Computed values

perovskite SrTiO3/CaTiO3 (111) superlattice, 1 and 3 cation planes in turn, stress-free; LDA (remark: not checked against measurements); ΔE vs. 0.25 SrTiO3 (perovskite) + 0.75 CaTiO3 (perovskite): 48.9 meV per formula unit